Computed values

When an O atom (bonded to 2 In and 1 Ga at 1.88 to 2.27 Å) in amorphous InGaZnO<sub>4</sub> (quenched, defect-free, sample ID 6) is calculated with HSE06 on r2SCAN geometries (remark: such values missed their lab check; a learned potential made the glass), the ¹⁷O quadrupole coupling C_Q (eQV_zz/h) is 5.60 MHz.
We ran r2SCAN meta-GGA on an O atom (bonded to 1 In, 1 Ga and 1 Zn; 3.61 Å from the defect) at an O vacancy (charge +2; the missing O was bonded to 2 In, 1 Ga and 1 Zn; nearest metals In at 2.1 Å, Ga at 2.2 Å, Zn at 2.5 Å, Zn at 3.6 Å and In at 3.6 Å) in amorphous In-Ga-Zn oxide (In:Ga:Zn = 1:3:2) (remark: such values missed their lab check; a learned potential made the glass) and found that its ¹⁷O quadrupole coupling C_Q (eQV_zz/h) is 4.45 MHz and its electric-field-gradient (EFG) asymmetry η is 0.48.
When an O atom (bonded to 3 In and 1 Zn at 1.93 to 2.34 Å) in amorphous 2:1:1 indium-gallium-zinc oxide (quenched, defect-free, sample ID 2) is calculated with r2SCAN with semicore states (remark: such values missed their lab check; a learned potential made the glass), the ¹⁷O quadrupole coupling C_Q (eQV_zz/h) is -2.04 MHz.
When an O atom (bonded to 1 In and 3 Zn at 1.98 to 2.11 Å) in indium zinc oxide (amorphous, 1 In per 5 Zn) (quenched, defect-free, sample ID 2) is calculated with r2SCAN meta-GGA (remark: such values missed their lab check; a learned potential made the glass), the ¹⁷O quadrupole coupling C_Q (eQV_zz/h) is -2.51 MHz and the electric-field-gradient (EFG) asymmetry η is 0.57.
When an O atom (bonded to 3 In and 1 Zn; 3.41 Å from the defect) at an O vacancy (charge +2; the missing O was bonded to 4 In; nearest metals In at 1.8 Å, In at 2.3 Å, In at 2.7 Å, In at 2.7 Å and In at 3.4 Å) in indium zinc oxide (amorphous, 1 In per 1 Zn) is calculated with LAK on r2SCAN geometries (remark: such values missed their lab check; a learned potential made the glass; the structure isn't a minimum in HSE06; includes a lasting rearrangement of the glass), the ¹⁷O quadrupole coupling C_Q (eQV_zz/h) is -4.08 MHz.
When an O atom (bonded to 2 In, 1 Ga and 1 Zn; 2.60 Å from the defect) at an O vacancy holding one H (charge -1; as H on metal; the missing O was bonded to 3 In and 1 Ga; nearest metals Ga at 1.6 Å, In at 1.7 Å, In at 2.3 Å, In at 2.5 Å and Ga at 3.7 Å) in amorphous 3:2:1 indium-gallium-zinc oxide is calculated with r2SCAN meta-GGA (remark: such values missed their lab check; a learned potential made the glass; it may ionize in a larger cell; metals trap two of the electrons, and in HSE06 such forms are almost never as stable as charge +1), the ¹⁷O quadrupole coupling C_Q (eQV_zz/h) is -3.40 MHz and the electric-field-gradient (EFG) asymmetry η is 0.60.
We ran HSE06 on r2SCAN geometries on an O atom (bonded to 3 In; to 4 In without the defect; 2.26 Å from the defect) at an O vacancy (charge +2; the missing O was bonded to 4 In; nearest metals In at 2.2 Å, In at 2.5 Å, In at 2.6 Å, In at 2.6 Å and In at 3.7 Å) in amorphous 10:1:1 indium-gallium-zinc oxide (remark: such values missed their lab check; a learned potential made the glass) and found that its ¹⁷O quadrupole coupling C_Q (eQV_zz/h) is 5.85 MHz.
When an O atom (bonded to 3 In at 2.07 to 2.12 Å) in amorphous In<sub>2</sub>O<sub>3</sub> (quenched, defect-free, sample ID 1) is calculated with LAK on r2SCAN geometries (remark: such values missed their lab check; a learned potential made the glass), the ¹⁷O quadrupole coupling C_Q (eQV_zz/h) is 5.09 MHz.
We ran LAK on r2SCAN geometries on an O atom (bonded to 3 In at 2.08 to 2.10 Å) in amorphous 4:2:3 indium-gallium-zinc oxide (quenched, defect-free, sample ID 2) (remark: such values missed their lab check; a learned potential made the glass) and found that its ¹⁷O quadrupole coupling C_Q (eQV_zz/h) is 5.18 MHz.
When an O atom (bonded to 2 Ga and 1 Zn at 1.82 to 1.90 Å) in gallium zinc oxide (amorphous, 5 Ga per 1 Zn) (quenched, defect-free, sample ID 1) is calculated with r2SCAN meta-GGA (remark: such values missed their lab check; a learned potential made the glass), the ¹⁷O quadrupole coupling C_Q (eQV_zz/h) is 6.01 MHz and the electric-field-gradient (EFG) asymmetry η is 0.50.
When an O atom (bonded to 3 In and 1 Zn; 3.32 Å from the defect) at an O vacancy (charge 0; the missing O was bonded to 3 In and 1 Zn; nearest metals In at 1.7 Å, In at 1.9 Å, Zn at 2.2 Å, In at 2.7 Å and In at 3.5 Å) in amorphous In-Ga-Zn oxide (In:Ga:Zn = 5:1:3) is calculated with r2SCAN meta-GGA (remark: such values missed their lab check; a learned potential made the glass), the ¹⁷O quadrupole coupling C_Q (eQV_zz/h) is -1.69 MHz and the electric-field-gradient (EFG) asymmetry η is 0.43.
When an O atom (bonded to 2 In and 1 Ga; 2.87 Å from the defect) at interstitial H (charge -1; as a hydroxyl; nearest metals In at 2.6 Å, In at 2.6 Å, Zn at 2.7 Å, In at 2.8 Å and In at 2.8 Å) in amorphous 4:1:1 indium-gallium-zinc oxide is calculated with r2SCAN meta-GGA (remark: such values missed their lab check; a learned potential made the glass; metals trap two of the electrons, and in HSE06 such forms are almost never as stable as charge +1), the ¹⁷O quadrupole coupling C_Q (eQV_zz/h) is 5.09 MHz and the electric-field-gradient (EFG) asymmetry η is 0.26.
When an O atom (bonded to 2 In and 1 Ga; 3.42 Å from the defect) (the lower in coupling of 2 such) at interstitial H (charge +1; as a hydroxyl; nearest metals In at 2.5 Å, In at 2.7 Å, In at 2.7 Å, Ga at 2.8 Å and Ga at 2.9 Å) in amorphous In-Ga oxide (In:Ga = 3:1) is calculated with LAK on r2SCAN geometries (remark: such values missed their lab check; a learned potential made the glass; includes a lasting rearrangement of the glass), the ¹⁷O quadrupole coupling C_Q (eQV_zz/h) is 4.89 MHz.
We ran HSE06 on r2SCAN geometries on an O atom (bonded to 2 Ga; to 1 In and 2 Ga without the defect; 1.58 Å from the defect) at interstitial H (charge +1; as a hydroxyl; nearest metals Ga at 2.3 Å, In at 2.5 Å, Ga at 2.7 Å, Ga at 2.8 Å and In at 3.1 Å) in indium gallium oxide (amorphous, 1 In per 2 Ga) (remark: such values missed their lab check; a learned potential made the glass) and found that its ¹⁷O quadrupole coupling C_Q (eQV_zz/h) is -5.75 MHz.
We ran LAK on r2SCAN geometries on an O atom (bonded to 1 In, 2 Ga and 1 Zn; to 2 Ga and 1 Zn without the defect; 3.84 Å from the defect) at an O vacancy (charge +2; the missing O was bonded to 2 In and 1 Zn; nearest metals In at 2.1 Å, In at 2.4 Å, Zn at 2.7 Å, Ga at 3.1 Å and Zn at 3.4 Å) in amorphous 2:1:2 indium-gallium-zinc oxide (remark: such values missed their lab check; a learned potential made the glass) and found that its ¹⁷O quadrupole coupling C_Q (eQV_zz/h) is 2.39 MHz.
When an O atom (bonded to 2 In and 2 Zn; 3.47 Å from the defect) at interstitial H (charge -1; as H on metal; nearest metals Zn at 1.7 Å, Zn at 1.8 Å, In at 2.6 Å, In at 2.9 Å and Ga at 3.0 Å) in amorphous 5:1:6 indium-gallium-zinc oxide is calculated with LAK on r2SCAN geometries (remark: such values missed their lab check; a learned potential made the glass; usually not the lowest form at this charge), the ¹⁷O quadrupole coupling C_Q (eQV_zz/h) is -1.35 MHz.
When an O atom (bonded to 1 In and 2 Ga; 2.71 Å from the defect) at an O vacancy (charge +2; the missing O was bonded to 2 In and 1 Ga; nearest metals In at 2.1 Å, Ga at 2.5 Å, In at 2.6 Å, In at 3.2 Å and In at 3.3 Å) in indium gallium oxide (amorphous, 1 In per 1 Ga) is calculated with r2SCAN meta-GGA (remark: such values missed their lab check; a learned potential made the glass; includes a lasting rearrangement of the glass), the ¹⁷O quadrupole coupling C_Q (eQV_zz/h) is 4.98 MHz and the electric-field-gradient (EFG) asymmetry η is 0.20.
When an O atom (bonded to 2 In and 1 Ga at 1.79 to 2.21 Å) in amorphous In-Ga-Zn oxide (In:Ga:Zn = 1:2:1) (defect-free, quenched sample 3) is calculated with HSE06 on r2SCAN geometries (remark: such values missed their lab check; a learned potential made the glass), the ¹⁷O quadrupole coupling C_Q (eQV_zz/h) is 4.13 MHz.
We ran LAK on r2SCAN geometries on an O atom (bonded to 3 In and 1 Zn; 3.22 Å from the defect) at interstitial H (charge -1; as a hydroxyl; nearest metals Zn at 2.4 Å, Zn at 2.4 Å, Zn at 2.6 Å, In at 2.6 Å and In at 2.7 Å) in amorphous In-Ga-Zn oxide (In:Ga:Zn = 3:1:2) (remark: such values missed their lab check; a learned potential made the glass; it may ionize in a larger cell; metals trap two of the electrons, and in HSE06 such forms are almost never as stable as charge +1) and found that its ¹⁷O quadrupole coupling C_Q (eQV_zz/h) is 2.03 MHz.
When an O atom (bonded to 3 Ga; 3.30 Å from the defect) at interstitial H (charge -1; as H on metal; nearest metals Ga at 1.5 Å, Ga at 2.9 Å, Ga at 2.9 Å, Ga at 3.0 Å and Ga at 3.0 Å) in amorphous Ga<sub>2</sub>O<sub>3</sub> is calculated with r2SCAN meta-GGA (remark: such values missed their lab check; a learned potential made the glass; usually not the lowest form at this charge; includes a lasting rearrangement of the glass), the ¹⁷O quadrupole coupling C_Q (eQV_zz/h) is 5.05 MHz and the electric-field-gradient (EFG) asymmetry η is 0.52.